Crystal	Space group	Case	Method	Formation energy per atom [eV atom⁻¹]
cubic FeCu3Se4	P-43m	-	r2SCAN	-0.30
orthorhombic AgMoO6As	Pnma	-	r2SCAN	-1.46
Gd16Bi15GaO48	R3	-	r2SCAN	-2.46
Zr2Co12P7	P-6	-	r2SCAN	-0.72
UFeZn2	P21/m	-	r2SCAN	-0.11
monoclinic Mn2As3O6Cl	P2/c	-	r2SCAN+U+rVV10	-1.59
triclinic NbTiBiO6	P1	-	HSE06	-2.49
tetragonal Ga3Cu2Hf2	I4/mmm	-	r2SCAN	-0.17
orthorhombic RhTbSb	Pnma	-	r2SCAN	-1.13
tetragonal MgCu2SiTe4	I-4	-	r2SCAN+rVV10	-0.30
cubic Sr	Pm-3m	spin polarisation off	r2SCAN	0.05
Cu3SnP7	P21/m	-	HSEsol	-0.18